Computed values

Task: estimate the LDA result for trigonal Ga₂InB₃N₆ in P3m1.
Answer: density of states within about 0.4 eV of the Fermi level 0.216 states/eV per atom

Task: estimate the PBEsol result for InB2N2P in P3m1.
Answer: formation energy 0.00 eV/atom